crystal & space group & case & method & remark & result \\
\hline
TaW & Cmmm & -3% uniaxial strain along [100] & PBEsol & - & frequency of the lowest Γ-point optical mode (negative values denote imaginary frequencies) 138.4 cm^-1 \\
Ba$_2$ZrTiO$_6$ & No. 123 & -1.5% uniaxial strain along [110] & r2SCAN & doubtful & average electron effective mass 0.74 m0 \\
K2ZrMoS6 & P4/mmm & at 6 GPa & PBE & - & average volume per atom 22 Å^3/atom \\
HfNiZn$_5$ & No. 123 & - & MACE-MPA-0 (machine-learned potential) & - & average volume per atom 16 Å^3/atom \\
MoGeHf & No. 107 & - & PBEsol & - & mean density of states in a window of roughly ±0.2 eV centred on E$_F$ 0.440 states/eV per atom; Fermi-surface average of v$_F$ 3.252 10⁵ m/s \\
Cu$_3$Bi & No. 225 & - & PBE & - & mean density of states in a window of roughly ±0.2 eV centred on E$_F$ 0.367 states/eV per atom; Fermi-surface average of v$_F$ 7.937 10⁵ m/s \\
ordered Hf$_{0.2}$Ti$_{0.8}$N & No. 87 & -0.8% uniaxial strain along [100] & PBE & - & lattice parameter c 4.334 Å; D$_{calc}$ 7.281 g/cc; average nearest-neighbour interatomic distance 2.108 Å; shortest N nearest-neighbour distance 2.087 Å; longest N–neighbour distance in the first coordination sphere 2.191 Å; average lateral strain 0.163 % \\
Ba$_3$NbTi$_2$O$_9$ & No. 123 & - & SevenNet-0 (machine-learned potential) & - & ΔE$_f$ -3.0 eV atom⁻¹ \\
MgZn4S5 & R3m & - & BLYP & - & hole conductivity effective mass (directional harmonic mean) 0.436 m0 \\
ordered Zr$_{0.2}$Ti$_{0.8}$N & No. 87 & -2.4% uniaxial strain along [100] & PBE & - & lattice parameter c 4.363 Å; D$_{calc}$ 5.842 g/cc; average nearest-neighbour interatomic distance 2.088 Å; shortest Ti nearest-neighbour distance 2.047 Å; longest Ti–neighbour distance in the first coordination sphere 2.183 Å; average lateral strain 0.506 % \\
WTe$_3$O$_{12}$ & No. 25 & - & r²SCAN+rVV10 & doubtful & mean density of states in a window of roughly ±0.4 eV centred on E$_F$ 0.173 states/eV per atom \\
InSbSeTe2 & R3m & - & PBE+D3 & - & computed E$_g$ 0.0 eV \\
MnGeS$_2$ & No. 47 & - & PBEsol & - & D$_{calc}$ 4.601 g/cc; average nearest-neighbour interatomic distance 2.572 Å; a-axis length 3.660 Å; unit-cell parameter b 3.674 Å; lattice parameter c 5.145 Å; average S-site bond length (6 nearest neighbors) 2.586 Å \\
Mg3Zn2S5 & I4/mmm & - & r²SCANh & - & computed E$_g$ 1.7 eV \\
ordered Mg$_{0.25}$Zn$_{0.75}$O & No. 38 & -3.6% biaxial strain in the (010) plane, other dimensions held & PET-MAD-S 1.6 (machine-learned potential) & - & E(ε) − E(0) 33.83 meV per atom; average in-plane stress (σ$_{xx}$ + σ$_{yy}$)/2 (tensile > 0) -13.26 GPa \\
AlB$_3$P$_4$ & No. 44 & - & GFN1-xTB (tight binding) & doubtful: it relaxed to a cell whose proportions differ from the given one's by over 8% & average volume per atom 19 Å^3/atom \\